Simulation summary

Ag3 Cr1 Se4 [P4̄3m], point defect Hg_Ag, 1 out of 12 by DFT (PBEsol) → energy of substitution -0.19 eV
Pb2ZrTiO6 [R3m], Ga substituting for Ti, 1 in 4 by hybrid DFT (HSE06) (remark: doubtful: it includes the strain energy of another functional's geometry) → energy of substitution 6.57 eV
L12 ZrRh₃ [Pm3̄m], point defect Hf_Zr, 1 out of 8 by r2SCAN+D3(BJ)+SOC → energy of substitution -0.17 eV
α-zinc orthovanadate, point defect Re_V, 1 out of 4 by BEEF-vdW (remark: doubtful: it includes the strain energy of another functional's geometry) → energy of substitution 4.93 eV
Ir1 Nb3 [Pm3̄n], point defect Sc_Nb, 1 out of 24 by SevenNet-l3i5 (machine-learned potential) → energy of substitution 0.28 eV
K2 Li2 S1 Se1 [P4mm], point defect As_S, 1 out of 4 by DFT-LDA (remark: doubtful: it includes the strain energy of another functional's geometry) → energy of substitution 3.36 eV
Hf1 In1 Mg2 [P4/mmm], point defect Zr_Hf, 1 out of 8 by DFT (PBEsol) → energy of substitution -0.47 eV
Al6 P5 Sb1 [C2], point defect S_Sb, 1 out of 4 by PBEsol+D3(BJ) (remark: doubtful: it includes the strain energy of another functional's geometry) → energy of substitution -1.62 eV
As2 B3 Sb1 [I4̄m2], point defect Si_As, 1 out of 10 by hybrid DFT (HSE06) (remark: doubtful: it includes the strain energy of another functional's geometry) → energy of substitution 0.88 eV
LiSrP [P-6m2], Bi substituting for Sr, 1 in 8 by MACE-MPA-0 (machine-learned potential) → energy of substitution 2.08 eV
B2 Mo5 P1 [Fmmm], point defect Se_P, 1 out of 4 by r2SCAN+SOC (remark: doubtful: it includes the strain energy of another functional's geometry) → energy of substitution 2.35 eV
Sr5Au4Ge [P4/mmm], Ba substituting for Sr (site 3 of 3), 1 in 20 by hybrid DFT (HSE06) → energy of substitution 0.04 eV
Cs1 F1 O7 P2 Si1 [P2₁], point defect Ge_P (site 2 of 2), 1 out of 8 by r2SCAN+D3(BJ) → energy of substitution 5.10 eV
YVO4 [I41/amd], Nb substituting for V, 1 in 6 by DFT (PBEsol) → energy of substitution -0.24 eV
Be2PN3 [Cmc21], As substituting for N (next to 3 Be and 1 P), 1 in 18 by DFT (r2SCAN) (remark: doubtful: the cell isn't fully relaxed) → energy of substitution 6.72 eV
SrBeF₄ (strontium fluoroberyllate) [P2₁/c], point defect Li_Be, 1 out of 8 by r2SCAN+D3(BJ)-ATM (remark: doubtful: it includes the strain energy of another functional's geometry) → energy of substitution 5.56 eV
ZrSn3S5Te3 [P3m1], I substituting for S (site 1 of 5), 1 in 15 by MS-PBEl (remark: doubtful: it includes the strain energy of another functional's geometry) → energy of substitution 0.13 eV
MoP₂ (molybdenum diphosphide) [Cmc2₁], point defect Sb_P (4-fold site), 1 out of 24 by hybrid DFT (HSE06) → energy of substitution 1.67 eV
Ge2 Mn1 Zr1 [P4/nmm], point defect Mo_Mn, 1 out of 8 by PET-OMat-S (machine-learned potential) → energy of substitution 0.63 eV
Sc4BiSb2 [I-42d], Cd substituting for Sb, 1 in 8 by DFT (PBEsol) → energy of substitution 1.95 eV
Ru1 Ta2 [P3̄m1], point defect Au_Ru, 1 out of 12 by r2SCAN+SOC (remark: doubtful: it includes the strain energy of another functional's geometry) → energy of substitution 1.81 eV
Cu1 Ga2 Hf6 [P6̄2m], point defect Si_Ga, 1 out of 6 by DFT (PBEsol) (remark: doubtful) → energy of substitution -0.76 eV
Ca1 Fe1 P2 Ru1 [I4̄m2], point defect As_P, 1 out of 10 by DFT (r2SCAN) → energy of substitution 0.78 eV
Ir3 Rh3 Ti2 [P6̄m2], point defect Mn_Ti (site 2 of 2), 1 out of 6 by hybrid DFT (HSE06) (remark: doubtful) → energy of substitution 2.24 eV